At the r2SCAN level, an O atom (bonded to 1 In and 2 Ga; 2.84 Å from the defect) at an O vacancy holding one H (charge -1; as H on metal; the missing O was bonded to 2 Ga and 1 Zn; nearest metals Ga at 1.7 Å, Ga at 1.8 Å, Zn at 3.1 Å, Zn at 3.3 Å and In at 3.4 Å) in reduced-density amorphous InGaZnO$_{4}$ (ρ = 5.24 g cm⁻³) (remark: such values missed their lab check; a learned potential made the glass; metals trap two of the electrons, and in HSE06 such forms are almost never as stable as charge +1) shows a nuclear quadrupole coupling constant C_Q of ¹⁷O of 4.39 MHz and an asymmetry parameter of the nuclear quadrupole interaction of 0.57.